DFT results

HSE06+D3 gives cubic BeCd3Se4 (space group P-43m, No. 215) a net magnetization of 0.00 μB per atom. r²SCAN predicts that an Al interstitial in cubic calcium hexafluorosilicate (space group Fm-3m, No. 225) has an insertion voltage for a single Al atom of -0.67 V, a relaxation volume Ω_rel of an interstitial aluminum atom of -18.1 Å³ and a net cell magnetic moment change ΔM for one added Al atom of 1 μ_B.